Computed values

| compound | system | theory | remark | lattice thermal conductivity κL (300 K, 1e17 defects/cm³) [W/m-K] | kL (300 K, defect conc. 1e18 cm⁻³) [W/m-K] | kL (300 K, defect conc. 1e19 cm⁻³) [W/m-K] | lattice thermal conductivity at room temperature for a defect concentration of 1 × 10²⁰ cm⁻³ [W/m-K] | κL at room temperature with 1 × 10²¹ defects/cm³ [W/m-K] |
|---|---|---|---|---|---|---|---|---|
| 3C-silicon carbide | Al replacing Si, charge state -1, free-carrier scattering neglected | HSE06 (partly with r2SCAN force constants) + T-matrix and Boltzmann transport | the same calculation in r2SCAN missed its lab check on dopants that give free carriers; the defect's scattering is probably a little low | 541 | 540 | 530 | 463 | 301 |